Calculated properties

Within RPBE, the (110) surface of Ti2GaAl (Pmmm) (11.6 Å film) is found to have an average DOS within approximately ±0.2 eV of the Fermi level of 1.098 states/eV per atom. Experimentally, Y2O3 (Ia-3) has an electron affinity of 1.84 eV. Within r2SCAN+rVV10, a (0001) slab of yttria (R-3c) (7.6 Å film) is found to have a conduction band minimum below the vacuum level of 1.05 eV. Zinc on the gallium site in Ga1 Na1 O6 Si2 (C2/c) (1 in 4) was studied in PBE (remark: doubtful: a missing or small moment may come from starting with too little spin, or none), where its total spin magnetic moment of the cell equals 0.000 μB and its largest single-site spin moment (m_max) equals 0.000 μB. Ge2 Nb1 Si2 W1 (Cm) was studied in r2SCAN+rVV10, where its average DOS within approximately ±0.2 eV of the Fermi level equals 0.255 states/eV per atom. Within rSCAN, N substituting for O (site 3 of 5) in TaNbO5 (Pm) (20% N) is found to have a total spin magnetic moment of the cell of 1 μB and a largest single-site spin moment (m_max) of 0.269 μB. Within r2SCAN, ScGaY2N4 (Pm) (remark: doubtful) is found to have a directionally averaged hole effective mass (harmonic mean) of 1.429 m0. Within r2SCAN, a substitutional bromine atom in sulphur (P3121) (under +1.5% of biaxial strain in the (0001) plane, 1 in 24) is found to have a total spin magnetic moment of the cell of 1 μB and a largest single-site spin moment (m_max) of 0.301 μB. A (11-20) slab of wurtzite boron phosphide (8.0 Å film) was studied in PET-OMat-S (machine-learned potential), where its specific surface energy equals 1.70 J m-2. Within LDA, germanium on the arsenic site (site 1 of 5) in Al1 As5 Ga5 Sb1 (P3m1) (20% Ge) (remark: doubtful) is found to have a total spin magnetic moment of the cell of 0.140 μB and a largest single-site spin moment (m_max) of 0.036 μB. Within PBEsol, the (11-20) surface of Li2TaNbO6 (R-3) (5.2 Å film) is found to have a conduction band minimum below the vacuum level of 3.55 eV. Within LDA, Al6 As5 P1 (P3m1) is found to have a cell parameter a of 3.962 angstrom and a unit cell dimension c of 19.40 angstrom. Within PBE+D3(BJ), a neutral vacant hafnium site in Hf2ZrSe6 (hafnium zirconium selenide) (R-3) (36-atom cell) (remark: doubtful: the moment doesn't fit the electron count, so bands are partly filled on this k-mesh) is found to have a total spin magnetic moment of the cell of 0.802 μB and a largest single-site spin moment (m_max) of 0.065 μB. A (100) slab of B2 Ga2 In1 P5 (I-4m2) (7.2 Å film) was studied in LAK (remark: doubtful: it includes the strain energy of another functional's geometry), where its specific surface energy equals 0.78 J m-2. Ge1 Si1 Sn1 (C2) was studied in PET-MAD-S 1.6 (machine-learned potential), where its cell volume per atom equals 25.5 Å³/atom. C2 Nb1 Si1 (P63mc) was studied in MACE-MPA-0 (machine-learned potential), where its cell volume per atom equals 12.8 Å³/atom. A neutral vacant nitrogen site (site 8 of 8) in Ge2 N8 Si3 Sn1 (Pm) (28-atom cell) was studied in PBE, where its average outward movement of the atoms coordinating the defect site equals 0.015 angstrom and its max. displacement of host atoms equals 0.039 angstrom. Within r2SCAN, a neutral vacant indium site (site 1 of 3) in ordered In0.75Ga0.25P (Cm) (32-atom cell, from the pure elements) is found to have an E_form of 4.38 eV. Within r2SCAN, FePt2Hg (P4/mmm) is found to have a magnetic moment of 1.00 Bohr magnetons per atom. Within revPBE, a neutral vacant iron site in iron oxyfluoride (Pmn21) (24-atom cell, from the pure elements) (remark: doubtful: it includes the strain energy of another functional's geometry) is found to have an E_form of 4.17 eV. A neutral selenium-on-sulfur antisite defect in ordered AlSe0.75S0.25 (P3m1) (32-atom cell) was studied in PBE+D3(BJ), where its calculated maximum bandgap in the neighbourhood of the Fermi energy equals 1.105 eV and its calculated energy separation between the highest filled and lowest empty states equals 1.105 eV. In3Ga2Al2As7 (indium gallium aluminum arsenide) (R3m) was studied in MACE-MPA-0 (machine-learned potential), where its B0 equals 58 GPa. A (11-20) slab of 15R-zinc sulphide (5.7 Å film) was studied in PBEsol, where its specific surface energy equals 0.55 J m-2. Within PBEsol, tin on the niobium site in trigonal LN (1 in 8) is found to have a largest single-site spin moment (m_max) of 0.112 μB. When undoped WO3 (monoclinic, P21/c) is measured, the band gap is 2.8 eV. F substituting for O (next to 1 W) in WO3 (P-421m) (8.33% F) was studied in WC, where its calculated maximum bandgap in the neighbourhood of the Fermi energy equals 0.571 eV and its calculated energy separation between the highest filled and lowest empty states equals 0.000 eV. Within LDA, ordered Cs0.25K0.75Cl (Im-3m) is found to have a B0 of 28 GPa. A (100)-oriented film of NaGa4 intermetallic (about 8 Å thick, with Al for the outermost Ga) was studied in r2SCAN (remark: doubtful), where its average DOS within approximately ±0.2 eV of the Fermi level equals 0.351 states/eV per atom. A (110) slab of TiTaRu2 intermetallic (Fm-3m) (4.4 Å film) was studied in PBE, where its specific surface energy equals 2.14 J m-2. Within SCAN, a neutral Se interstitial in Sn2S3Se (P-1) (24-atom cell, from the pure elements) (remark: doubtful: it includes the strain energy of another functional's geometry) is found to have an E_form of 2.26 eV. Within PBEsol, Pb substituting for Sn in Au5Sn (R32) (1 in 4) (remark: doubtful) is found to have an average DOS within approximately ±0.4 eV of the Fermi level of 0.255 states/eV per atom. A (010) slab of orthorhombic nickel germanide (Pnma) (5.2 Å film) was studied in PBE, where its mean nearest-neighbour (NN) spacing equals 2.332 angstrom, its vertical distance between the film's topmost and bottommost nuclei equals 3.345 angstrom and its shortest nearest-neighbor distance equals 2.328 angstrom. InGaAl4P6 (C222) was studied in PET-OMAD-S (machine-learned potential), where its G_VRH equals 39.65 GPa, its E_Hill equals 101.9 GPa, its maximum zone-centre vibrational frequency of the computational cell equals 431.8 cm⁻¹, its excess enthalpy over a mechanical mixture of I-4m2 GaAl2P3 and I-4m2 InAl2P3 equals 0.922 meV per atom, its ν (Hill average) equals 0.285 and its empirical-model Hv equals 5.987 GPa. Within LDA, a (001)-oriented film of titania (about 9 Å thick, with S for the outermost O) is found to have a conduction band minimum below the vacuum level of 5.79 eV.